Calculated properties

- In2O3-SnO2 glass (molar ratio 88.7:11.3): r2SCAN with HSE06's shift (remark: a learned potential made the glass) refractive index at 633 nm 2.166
- ZnO–SnO2–In2O3 glass (76.9 mol% ZnO, 20.5 mol% SnO2, 2.6 mol% In2O3): r2SCAN with HSE06's shift (remark: a learned potential made the glass) refractive index at 633 nm 2.085
- (ZnO)0.789(SiO2)0.158(In2O3)0.053 glass: r2SCAN with HSE06's shift (remark: a learned potential made the glass) refractive index at 633 nm 1.934
- (SnO2)0.54(ZnO)0.35(HfO2)0.11 glass: r2SCAN with HSE06's shift (remark: a learned potential made the glass) refractive index at 633 nm 2.054
- (In2O3)0.259(HfO2)0.35(Ga2O3)0.14(ZnO)0.252 glass: r2SCAN with HSE06's shift (remark: a learned potential made the glass) refractive index at 633 nm 2.025
- In2O3-ZnO glass (molar ratio 85.2:14.8): r2SCAN with HSE06's shift (remark: a learned potential made the glass) refractive index at 633 nm 2.166
- SnO2–In2O3 glass (68.4 mol% SnO2, 31.6 mol% In2O3): r2SCAN with HSE06's shift (remark: a learned potential made the glass) refractive index at 633 nm 2.105
- (In2O3)0.587(SnO2)0.238(SiO2)0.175 glass: r2SCAN with HSE06's shift (remark: a learned potential made the glass) refractive index at 633 nm 2.049